Computed values

formula; symmetry; theory; result
trigonal VMo₂S₃Se₃; P3m1; rVV10; minimum optical phonon frequency ω_min at the Γ point (imaginary modes negative) 22.62 cm⁻¹
tetragonal K₂BaTa₂O₇; I4/mmm; MACE-MPA-0 (machine-learned potential); minimum optical phonon frequency ω_min at the Γ point (imaginary modes negative) 62.06 cm⁻¹
trigonal HfTiInN; P-3m1; DFT-PBEsol; "minimum optical phonon frequency ω_min at the Γ point (imaginary modes negative) 62.61 cm⁻¹; phonon-induced electrical resistivity parallel to the basal plane at 300 K 25.77 μΩ cm; phonon-limited resistivity along the c axis at 300 K 60.17 μΩ cm; electron-phonon coupling strength λ 0.356; electron mean free path at 300 K 8.321 nm"
Ga3Al3P4As2; P3m1; DFT-r2SCAN; "minimum optical phonon frequency ω_min at the Γ point (imaginary modes negative) 51.29 cm⁻¹; isotropic average of the lattice thermal conductivity tensor at 300 K 41.70 W/m·K; phonon thermal conductivity perpendicular to the c-axis at 300 K 48.41 W/m·K; mean phonon thermal conductivity κph at 300 K, excluding phonon-isotope scattering 42.64 W/m·K"